r2SCAN+rVV10 run on freestanding Hf0.5Zr0.5O2 membrane with (100) faces and 6 cation layers, derived from the monoclinic P21/c polymorph, alternating Hf and Zr planes, 2 HCl adsorbed per 27 Å² cell on each surface (remark: not checked against measurements) finished: surface stress along the 5.21 Å cell edge (tensile positive) = -2.76 N/m, surface stress τ transverse to the 5.21 Å unit-cell edge (τ > 0 tensile) = 0.70 N/m, absolute shear surface stress along the 5.21 Å lattice vector = 0.01 N/m